According to PBEsol+DMFT, CoPd₂PtS₆ (#148) has a largest paramagnetic-state d-shell local moment at long times of 0.330 μB, a largest instantaneous d-electron local moment of 1.416 μB and an effective mass enhancement of 1.187.

At the PBEsol+DMFT level, L12 Pt₃Ti (#221) shows a largest paramagnetic-state d-shell local moment at long times of 0.105 μB, a largest instantaneous d-electron local moment of 1.554 μB and an effective mass enhancement of 1.077.

At the PBEsol+DMFT level, Co₄GeMn₂Si (#123) ((001)-plane biaxial strain: -2%) shows a largest paramagnetic-state d-shell local moment at long times of 3.349 μB and a largest instantaneous d-electron local moment of 3.537 μB.

According to PBEsol+DMFT, BaLaMn2S5 (P4/mmm) has a largest paramagnetic-state d-shell local moment at long times of 3.862 μB and a largest instantaneous d-electron local moment of 3.987 μB.

At the PBEsol+DMFT level, O₄PdPtRb₂ (#38) ((100)-plane biaxial strain: +1.2%) shows a largest paramagnetic-state d-shell local moment at long times of 0.061 μB, a largest instantaneous d-electron local moment of 0.905 μB and an effective mass enhancement of 1.008.

According to PBEsol+DMFT, CoIr₂Pd₂ (#139) has a largest paramagnetic-state d-shell local moment at long times of 0.627 μB, a largest instantaneous d-electron local moment of 1.622 μB and an effective mass enhancement of 1.379.

According to PBEsol+DMFT, Fe₃Ni₂PdPt₂ (#47) has a largest paramagnetic-state d-shell local moment at long times of 2.603 μB and a largest instantaneous d-electron local moment of 2.816 μB.

At the PBEsol+DMFT level, PdPtTe₆Zn (#149) (using the PdPtNiTe₆ cell parameters) shows a largest paramagnetic-state d-shell local moment at long times of 0.041 μB, a largest instantaneous d-electron local moment of 0.802 μB and an effective mass enhancement of 1.008.

According to PBEsol+DMFT, CoFePt₂ (#47) has a largest paramagnetic-state d-shell local moment at long times of 2.564 μB and a largest instantaneous d-electron local moment of 2.809 μB.

At the PBEsol+DMFT level, Cr2Pt2AgAu3 (Fmmm) shows a largest paramagnetic-state d-shell local moment at long times of 4.347 μB and a largest instantaneous d-electron local moment of 4.430 μB.

At the PBEsol+DMFT level, V2MnSn5Si (C2) shows a largest paramagnetic-state d-shell local moment at long times of 2.912 μB and a largest instantaneous d-electron local moment of 3.215 μB.

According to PBEsol+DMFT, Co₂Mn₂Y (#139) ((110)-plane biaxial strain: +1%) has a largest paramagnetic-state d-shell local moment at long times of 3.301 μB and a largest instantaneous d-electron local moment of 3.519 μB.

At the PBEsol+DMFT level, BiCrSb (#12) shows a largest paramagnetic-state d-shell local moment at long times of 0.485 μB, a largest instantaneous d-electron local moment of 2.110 μB and an effective mass enhancement of 1.362.

According to PBEsol+DMFT, Co₂Fe₆NiPd (#99) has a largest paramagnetic-state d-shell local moment at long times of 2.664 μB and a largest instantaneous d-electron local moment of 2.842 μB.

At the PBEsol+DMFT level, F₅In₂Pd (#123) ((001)-plane biaxial strain: +2%) shows a largest paramagnetic-state d-shell local moment at long times of 1.655 μB and a largest instantaneous d-electron local moment of 1.737 μB.

At the PBEsol+DMFT level, WCr2PtC (P4/mmm) (+1% biaxial strain in the (001) plane, other dimensions held) shows a largest paramagnetic-state d-shell local moment at long times of 0.932 μB, a largest instantaneous d-electron local moment of 2.231 μB and an effective mass enhancement of 1.789.